Compound; Symmetry; System; Functional; Remark; Result
Zn2Ga2Al3; C2/m, no. 12; -; GGA-PBEsol; -; frequency of the lowest Γ-point optical mode (negative values denote imaginary frequencies) 48.52 cm-1
ordered HgSn0.5Ge0.5AsP; C2, no. 5; -; BEEF-vdW; -; mixing energy relative to Hg2SnGeAs4 and Hg2SnGeP4 in the I-4 structure 7.298 meV atom⁻¹
ZrSn2S2Se4; P3m1, no. 156; substitutional Pb on the Sn site (next to 3 S and 3 Se), 1 out of 8; PET-OMat-S+D3(BJ) (machine-learned potential); -; substitution energy 1.2 eV
1T-vanadium(IV) sulfide; -; substitutional W on the vanadium site, 1 out of 9; MACE-MPA-0 (machine-learned potential); doubtful: it includes the strain energy of another functional's geometry; substitution energy 0.6 eV
Ba5Bi3O; Fmmm; -; r²SCAN; -; mean density of states in a window of roughly ±0.4 eV centred on EF 0.251 states/eV per atom
CoNiGe; -; (10-10) slab, thickness ≈ 11 Å, indices referred to the ordered cell, Pt substituted for the outermost Co; GGA-PBEsol; -; "mean nearest-neighbour (NN) spacing 2.378 Å; height difference Δz between the highest and lowest atoms 9.864 Å; distance from a substituted site to the nearest host atom in the film 2.438 Å"
ZrRhAu; I4mm, no. 107; -; HSE; -; mean density of states in a window of roughly ±0.4 eV centred on EF 0.405 states/eV per atom
lead metastannate(1 0 0); C2/m, no. 12; 12.5 Å thick; MVS; -; electron affinity χ 4.4 eV
MoIr3; P63/mmc, no. 194; -; HSE12s+SOC; -; mean density of states in a window of roughly ±0.4 eV centred on EF 0.519 states/eV per atom
ZrPtAl; P-62c, no. 190; substitutional Pd on the Pt site (next to 6 Al and 3 Zr), 1 out of 12; GGA-PBEsol; -; mean density of states in a window of roughly ±0.4 eV centred on EF 0.476 states/eV per atom
MgGaAlSe2Te2; C2, no. 5; -; PET-MAD-S 1.6 (machine-learned potential); -; volume per atom 29 A^3/atom
Au2Ag8Zn(1 1 0); C2/m, no. 12; 7.8 Å thick; GGA-PBEsol; -; theoretical bandgap energy 0.0 eV
NbW4CN4; P3m1, no. 156; substitutional B on the N site (site 2 of 4), 1 out of 16; GGA-PBEsol; -; substitution energy -1.2 eV
GST-124; R3m, no. 160; substitutional Mg on the Ge site, 1 out of 4; HISS; -; "theoretical widest gap in the density of states around EF 0.466 eV; theoretical E_LUMO − E_HOMO 0.466 eV"
MgAg2SiTe4(1 0 0); I-42m, no. 121; 6.3 Å thick; TASK; doubtful: the cells may differ in a second way, such as a distortion that only some of them made, so their differences needn't come from the stated change; theoretical minimum direct band gap 2.840 eV
Ca2HgSn(1 1 0); Fm-3m, no. 225; 10.7 Å thick; rev-vdW-DF2; doubtful: it includes the strain energy of another functional's geometry; surface formation energy 0.7 J m-2